Simulation summary

r2SCAN+rVV10 run on Ru2ZrY [P4/mmm, #123] finished: energy of formation = -0.54 eV per atom
HSEsol run on Cd8Mg8OTe3Se12 [C2, #5] finished: energy of formation = -1.03 eV per atom
r²SCAN run on WRu3Si2 [P21/m] finished: energy of formation = -0.34 eV per atom
r2SCAN+D4 run on Bi3Pt2Te [P-3m1, #164] finished: energy of formation = -0.30 eV per atom